DFT results

Si: silicon with 1 N and 2 Si added, structure fbabe3; PBEsol; energy from the start: -0.50 eV